DFT results

According to r2SCAN, a Ga atom (bonded to 5 O; 2.77 Å from the defect) at an O vacancy holding two H (charge 0; as two H on metals; the missing O was bonded to 2 Ga and 1 Zn; nearest metals Ga at 1.9 Å, Zn at 1.9 Å, Ga at 2.2 Å, Ga at 2.8 Å and In at 3.6 Å) in a-InGaZnO (In:Ga:Zn = 2:1:1) (remark: such values missed their lab check; a learned potential made the glass; includes a lasting rearrangement of the glass; the sign means little, as η is near 1) has a ⁷¹Ga QCC (C_Q) of 7.9 MHz and an EFG asymmetry parameter η of 0.95.
According to HSE06 on r2SCAN geometries, a Ga atom (neighbours O at 1.84, 1.93, 1.94, 1.97 and 1.99 Å; nearest metal Ga at 3.02 Å; 2.48 Å from the defect) at interstitial H (charge +1; as a hydroxyl; nearest metals Ga at 2.5 Å, Ga at 2.5 Å, Ga at 2.7 Å, Ga at 3.3 Å and Ga at 3.5 Å) in a-In-Ga-O (cation ratio In:Ga = 1:2) (remark: such values missed their lab check; a learned potential made the glass; the sign means little, as η is near 1) has a ⁷¹Ga QCC (C_Q) of -11.7 MHz and an EFG asymmetry parameter η of 0.94.